{"formula": "SnSr5O6", "case": "atomically thin sheet", "xc": "HSE06@PBE", "remark": "doubtful", "ionization energy [eV]": 2.4}
{"formula": "ZrSSe", "case": "atomically thin sheet, in-plane εxx = εyy = +2%", "xc": "PBE", "remark": "doubtful", "ionization energy [eV]": 6.1}